wurtzite GaN in P63mc, wavelength: 1064
functional: crystal optics for second-harmonic generation (r2SCAN's bands, shifted to HSE06's gap)
birefringence at 1064 nm: 0.027